Simulation summary

Calculations on a (1-10) slab of triclinic Nb2Se9 (space group P-1, No. 2) (Se termination above Se and Se, from the bulk band edges) with r²SCAN+rVV10 yield an electron affinity χ of 4.05 eV.
With r²SCAN+U, we obtain for a (10-10) slab of gaspéite (nickelous carbonate) (O termination above NiCO, from the bulk band edges) an electron affinity χ of 3.30 eV.
Calculations on a (11-1) slab of monoclinic Cu2ScO4 (space group C2/c, No. 15) (O termination above O and 3 Cu, from the bulk band edges) with HSE06 hybrid DFT yield an electron affinity χ of 6.41 eV.
Calculations on a (11-1) slab of monoclinic Cu2ZnSiTe3S (space group Cm, No. 8) (Cu termination above Te, from the bulk band edges) with r2SCAN meta-GGA yield an electron affinity χ of 4.50 eV.
Calculations on a (11-1) slab of monoclinic Ag2Ga2Te3S (space group C2, No. 5) (S termination above Ga, from the bulk band edges) with HSE06 hybrid DFT yield an electron affinity χ of 4.23 eV.
With r2SCAN meta-GGA, we obtain for a (010) slab of orthorhombic CdZn4Se4S (space group Imm2, No. 44) (Zn termination above Se, Se, Zn and CdS, from the bulk band edges) an electron affinity χ of 4.23 eV.
Calculations on a (100) slab of monoclinic CsSbS2 (space group P2_1/c, No. 14) (Sb termination above S, from the bulk band edges) with HSE06 hybrid DFT yield an electron affinity χ of 2.46 eV.
Calculations on a (001) slab of orthorhombic C2H3ClCuN (space group Pnma, No. 62) (2 H termination above C, from the bulk band edges) with HSE06 hybrid DFT yield an electron affinity χ of 1.07 eV.
With r2SCAN meta-GGA, we obtain for a (001) slab of tetragonal Sr2HfGeO6 (space group P4/mmm, No. 123) (SrO termination above GeO2, from the bulk band edges) an electron affinity χ of 1.09 eV.
Calculations on a (101) slab of triclinic Li2Ag4P6O18·2H2O (space group P-1, No. 2) (H termination above a half-occupied layer of O, Li, AgH, O and O, from the bulk band edges) with r2SCAN meta-GGA yield an electron affinity χ of 2.52 eV.
Calculations on the (01-12) surface of GaRuF6 (space group R-3) (ending in F over 2 F, from the bulk band edges) with r2SCAN meta-GGA yield an electron affinity χ of 6.52 eV.
With r2SCAN meta-GGA, we obtain for a (100) slab of spinel cobalt(II,III) sulfide (a half-occupied layer of Co termination above 2 S, from the bulk band edges) an electron affinity χ of 5.30 eV.
Calculations on a (110) slab of cubic Hg3ZnS4 (space group P-43m, No. 215) (a half-occupied layer of Hg termination above S, from the bulk band edges) with r²SCAN+rVV10 yield an electron affinity χ of 6.32 eV.
With r²SCAN+rVV10, we obtain for a (011) slab of orthorhombic tetrabromophosphonium tribromide (space group Pnma, No. 62) (a half-occupied layer of Br termination above Br, Br, 2 Br and Br, from the bulk band edges) an electron affinity χ of 5.31 eV.
Calculations on the (010) surface of Gd3BiO7 (space group P-1) (ending in 3 O over Gd, from the bulk band edges) with r2SCAN meta-GGA yield an electron affinity χ of 4.18 eV.
With HSE06 hybrid DFT, we obtain for a (110) slab of orthorhombic silicon(IV) selenide (space group Ibam, No. 72) (Se termination above Se and 2 Si, from the bulk band edges) an electron affinity χ of 3.57 eV.
With HSE06 hybrid DFT, we obtain for the (112) surface of SrPdF4 (space group I4/mcm) (ending in F over 2 F, from the bulk band edges) an electron affinity χ of 3.55 eV.
Calculations on a (101) slab of tetragonal Nb2RuPdSn2 (space group I-42d, No. 122) (a half-occupied layer of NbSn termination above Pd, from the bulk band edges) with HSE06 hybrid DFT yield an electron affinity χ of 3.88 eV.
With HSE06 hybrid DFT, we obtain for the (013) surface of La3CuO2S3 (space group Pnma) (ending in O over CuO, from the bulk band edges) an electron affinity χ of 2.38 eV.
Calculations on the (102) surface of SrCuTeF (space group P4/nmm) (ending in CuF over Te, from the bulk band edges) with r2SCAN meta-GGA yield an electron affinity χ of 1.96 eV.
With HSE06 hybrid DFT, we obtain for a (001) slab of monoclinic IrSiTe (space group P2_1/c, No. 14) (Te termination above Si, from the bulk band edges) an electron affinity χ of 3.92 eV.
With r²SCAN+rVV10, we obtain for a (0001) slab of rhombohedral NaNdSe2 (space group R-3m, No. 166) (a half-occupied layer of Na termination above Se, from the bulk band edges) (remark: 4f levels left out) an electron affinity χ of 1.64 eV.
With r²SCAN+U, we obtain for the (100) surface of Ni5O8 (space group C2/m) (ending in Ni over 4 O, from the bulk band edges) an electron affinity χ of 4.88 eV.
With r2SCAN meta-GGA, we obtain for a (100) slab of elpasolite Rb2NaYF6 (a half-occupied layer of Rb2F2 termination above NaYF4, from the bulk band edges) an electron affinity χ of -0.20 eV.
With r²SCAN+rVV10, we obtain for the (001) surface of C13H14Cl2N2Zn (space group P21/m) (ending in Cl over 2 H, from the bulk band edges) an electron affinity χ of 3.33 eV.
Calculations on a (100) slab of monoclinic TeSe2 (space group C2/m, No. 12) (Se termination above Te, from the bulk band edges) with r²SCAN+rVV10 yield an electron affinity χ of 4.32 eV.
Calculations on a (31-42) slab of rhombohedral Sr7Hf(BO3)6 (space group R-3, No. 148) (2 O termination above O and BO, from the bulk band edges) with r2SCAN meta-GGA yield an electron affinity χ of 0.83 eV.
Calculations on a (111) slab of monoclinic lutetium dititanate (space group C2/m, No. 12) (O termination above O and Lu, from the bulk band edges) with HSE06 hybrid DFT yield an electron affinity χ of 1.88 eV.
With HSE06 hybrid DFT, we obtain for a (210) slab of cubic strontium hafnium oxide (space group Pm-3m, No. 221) (a half-occupied layer of SrO termination above HfO2, from the bulk band edges) an electron affinity χ of 0.04 eV.
With r²SCAN+U, we obtain for the (101) surface of Ba2CrO4 (space group Pnma) (ending in 2 O over Ba, from the bulk band edges) an electron affinity χ of 1.21 eV.
Calculations on a (001) slab of tetragonal Ca4Sb2S (space group I-42d, No. 122) (a half-occupied layer of S termination above 2 Ca, from the bulk band edges) with HSE06 hybrid DFT yield an electron affinity χ of 2.04 eV.
With HSE06 hybrid DFT, we obtain for a (11-20) slab of 2H-silver indium oxide (AgInO2 termination above AgInO2, from the bulk band edges) an electron affinity χ of 4.13 eV.